r²SCAN predicts that D019 Fe3Ga has a ΔE_f of -0.1 eV/atom.
r²SCAN predicts that GdTc3O12 (R3c, #161) has a ΔE_f of -1.8 eV/atom.
r²SCAN gives Y3Sc7 (C2/m, #12) a ΔE_f of 0.1 eV/atom.
r²SCAN+rVV10 gives Rb2NaScBi2 (Ibam) a ΔE_f of -0.7 eV/atom.
r²SCAN gives CuAg9 (P4/mmm) a ΔE_f of 0.0 eV/atom.
r²SCAN+rVV10 gives BeCl2·4H2O (P2_1/c, #14) a ΔE_f of -1.3 eV/atom. Experimentally, BeCl2(H2O)4 (phase not stated) has a formation enthalpy of -436.8 kcal/mol, or -1.263 eV/atom (298 K).
r²SCAN gives TiAuSi2 (Cmcm) a ΔE_f of -0.3 eV/atom.
r²SCAN gives Ta3VMo2 (P4/mmm) a ΔE_f of -0.1 eV/atom.
r²SCAN gives RbRh(SeO4)2 (R-3, #148) a ΔE_f of -1.0 eV/atom.
r²SCAN predicts that SrMg2AuSi (I4mm, #107) has a ΔE_f of -0.6 eV/atom.
r²SCAN predicts that BaGa12Ge4 (Im-3, #204) has a ΔE_f of 0.0 eV/atom.
r²SCAN predicts that Li2CrVS4 (C2/m) has a ΔE_f of -1.3 eV/atom.
r²SCAN predicts that Ag3CdF6 (P2_1/c, #14) has a ΔE_f of -1.6 eV/atom.
r²SCAN+rVV10 gives Fr2RbAsCl6 (Fm-3m) a ΔE_f of -1.7 eV/atom.
r²SCAN gives LaY2Co2B2N3 (I4/mmm, #139) a ΔE_f of -1.2 eV/atom.
r²SCAN predicts that Mg14AlBi (Amm2, #38) has a ΔE_f of 0.0 eV/atom.